compound & case & functional & remark & ΔE$_{vac}$ relative to the adsorbate-free surface [eV] \\
\hline
bare α-Al$_2$O$_3$ (0001) substrate & intact adsorbed W(NtBu)2(NMe2)2, θ = 0.73 nm⁻² & r²SCAN on r²SCAN+rVV10 geometries & - & -1.35 \\
bare β-Si3N4(0001) & intact adsorbed HCl, coverage 0.67 per nm² & r²SCAN on r²SCAN+rVV10 geometries & the surface is metastable, as it has a lower form; at best metastable, as a reacted form is lower & -0.59 \\